crystal & space group & system & theory & result \\
\hline
ZrCoSi$_{3}$ & No. 65 & neutral Si vacancy (site 3 of 3), 50-atom supercell, elemental reference states & GGA-PBEsol & defect formation energy 2.56 eV \\
(100) TaRuCo$_{2}$ surface & No. 139 & 9.2 Å thick layer & GGA-PBEsol & work function 4.58 eV \\
TaMoN & No. 129 & Mn on the Mo site, 1 in every 8 substituted & HSE & substitution energy 2.06 eV \\
Sr$_{3}$NbAl$_{2}$O$_{9}$ & No. 164 & neutral Sr-on-Al antisite defect, periodic cell with 45 atoms & DFT-LDA & density of states within about 0.4 eV of the Fermi level 0.371 states/eV per atom \\